We ran r2SCAN on tetragonal MoCu6Al (P4/mmm, tetragonal) and found that its E_f is 0.09 eV/atom.

We ran PET-OMat-S (machine-learned potential) on ZrTa3Ge2 (Fmm2) and found that its E_f is -0.38 eV/atom.

When rhombohedral Zr3ON (R-3, rhombohedral) is calculated with PBEsol, the E_f is -1.93 eV/atom.

When rhombohedral H6O2ICl (R3m, rhombohedral) is calculated with PBEsol+D3(BJ), the E_f is -0.94 eV/atom.

We ran MACE-MPA-0 (machine-learned potential) on ScZn2 (P6/mmm) and found that its E_f is -0.37 eV/atom.

When Sn2Ge2S2TeSe (Pm) is calculated with vdW-DF3-opt1, the E_f is -0.34 eV/atom.

We ran MS2 on hexagonal RbBeAs (P-6m2, hexagonal) and found that its E_f is -0.43 eV/atom.

We ran mBEEF on monoclinic Au2TeS3 (Cc, monoclinic) (remark: doubtful: it includes the strain energy of another functional's geometry) and found that its E_f is 0.07 eV/atom.

When tetragonal HfInSe (P4/nmm, tetragonal) is calculated with SCAN, the E_f is -0.72 eV/atom.

When Ba6ZrO8 (Fm-3m) is calculated with r2SCAN, the E_f is -3.04 eV/atom.

We ran LDA on Al4N3P (Pm) and found that its E_f is -1.26 eV/atom.

We ran MS2 on Cs2AgAuTe2 (P-6m2) (remark: doubtful: it includes the strain energy of another functional's geometry) and found that its E_f is -0.66 eV/atom.